Simulation summary

Task: estimate the r2SCAN result for monoclinic Sc4YLa3O12 [Pm, #6].
Answer: Kurtz–Perry effective second-harmonic generation coefficient dKP 0.43 pm/V, maximum SHG coefficient d for parallel pump and harmonic polarizations 0.86 pm/V and Miller coefficient 0.010 pm/V

Task: estimate the r2SCAN result for triclinic AlGaMgTeSe3 [P1, #1].
Answer: Kurtz–Perry effective second-harmonic generation coefficient dKP 21.9 pm/V, maximum SHG coefficient d for parallel pump and harmonic polarizations 33.9 pm/V and Miller coefficient 0.187 pm/V

Q: What does r2SCAN give for tetragonal BiAg2LaO2Se2 [P4mm, #99]?
A: The Kurtz–Perry effective second-harmonic generation coefficient dKP is 108 pm/V, the maximum SHG coefficient d for parallel pump and harmonic polarizations is 127 pm/V and the Miller coefficient is 0.213 pm/V.

Q: What does r2SCAN give for BaW2TeO9 [P21]?
A: The Kurtz–Perry effective second-harmonic generation coefficient dKP is 1.75 pm/V, the maximum SHG coefficient d for parallel pump and harmonic polarizations is 3.07 pm/V and the Miller coefficient is 0.055 pm/V.

Task: estimate the r2SCAN result for triclinic SnAg2BaSe3S [P1, #1].
Answer: Kurtz–Perry effective second-harmonic generation coefficient dKP 15.2 pm/V, maximum SHG coefficient d for parallel pump and harmonic polarizations 23.7 pm/V and Miller coefficient 0.074 pm/V

Task: estimate the r2SCAN result for hexagonal HfAg2F6 [P-62m, #189].
Answer: Kurtz–Perry effective second-harmonic generation coefficient dKP 0.95 pm/V, maximum SHG coefficient d for parallel pump and harmonic polarizations 1.38 pm/V and Miller coefficient 0.120 pm/V

Q: What does r2SCAN give for tetragonal BeSiP2 [I-42d, #122]?
A: The Kurtz–Perry effective second-harmonic generation coefficient dKP is 16.9 pm/V, the maximum SHG coefficient d for parallel pump and harmonic polarizations is 23.2 pm/V and the Miller coefficient is 0.037 pm/V.

Task: estimate the r2SCAN result for triclinic In3AgSe5 [P1, #1].
Answer: Kurtz–Perry effective second-harmonic generation coefficient dKP 50.0 pm/V, maximum SHG coefficient d for parallel pump and harmonic polarizations 82.9 pm/V and Miller coefficient 0.180 pm/V